First-principles data

According to DFT-r2SCAN, PdInSn (Ima2) has a density of states within about 0.2 eV of the Fermi energy of 0.334 states/eV per atom. At the DFT-PBEsol level, NbCo4Al (F-43m) (uniaxial strain ∥ [001]: +0.75%) shows a density of states within about 0.2 eV of the Fermi energy of 1.235 states/eV per atom, an energy relative to the unstrained structure of 0.455 meV per atom and an applied uniaxial stress (σ > 0 for tension) of 1.610 GPa. According to optB88-vdW, CaLa2GeO (P4/mmm) (using the CaLa2SnO cell parameters) has a density of states within about 0.2 eV of the Fermi energy of 0.925 states/eV per atom. At the DFT-r2SCAN level, ZrNb2C2 (R-3m) (using the TaNb2C2 cell parameters) shows a density of states within about 0.2 eV of the Fermi energy of 0.241 states/eV per atom, an orientationally averaged unscreened plasma frequency of 3.695 eV, an ω_p (basal plane) of 3.852 eV, a c-axis Drude plasma frequency of 3.359 eV, a product of resistivity and electron mean free path, averaged over directions of 21.41 10⁻¹⁶ Ω m² and a basal-plane ρλ of 19.92 10⁻¹⁶ Ω m². At the vdW-DF2 level, Ti3Ru (Immm) shows a density of states within about 0.2 eV of the Fermi energy of 1.238 states/eV per atom and a mean Fermi speed of 2.499 10⁵ m/s. According to r2SCAN+rVV10, Ge2N2O (I4/mmm) has a density of states within about 0.2 eV of the Fermi energy of 0.094 states/eV per atom. At the OFR2 level, NbMo2CN2 (Amm2) shows a density of states within about 0.2 eV of the Fermi energy of 0.338 states/eV per atom. At the DFT (LDA) level, Cu3Al5 (Amm2) shows a density of states within about 0.2 eV of the Fermi energy of 0.333 states/eV per atom. According to rev-vdW-DF2+SOC, Rh2Cu3 (I4/mmm) has a density of states within about 0.2 eV of the Fermi energy of 1.242 states/eV per atom, a largest single-site spin moment (m_max) of 0.355 Bohr magnetons and a magnitude of the largest atomic orbital magnetic moment of 0.029 Bohr magnetons. At the DFT-r2SCAN level, WGe (P213) shows a density of states within about 0.2 eV of the Fermi energy of 0.579 states/eV per atom. According to DFT-PBEsol, Eu3InO (Pm-3m) has a density of states within about 0.2 eV of the Fermi energy of 3.391 states/eV per atom, a spin polarization P close to the Fermi level of 72.76 % and a largest single-site spin moment (m_max) of 6.655 Bohr magnetons. According to WC, zinc blende MnTe (remark: not the ground state) has a density of states within about 0.2 eV of the Fermi energy of 0.480 states/eV per atom, a mean Fermi speed of 1.255 10⁵ m/s, a spin polarization P close to the Fermi level of -78.53 % and a largest single-site spin moment (m_max) of 4.394 Bohr magnetons. Experimentally, MnTe (NiAs type, P63/mmc) has an ordered moment of 5 μB (for Mn).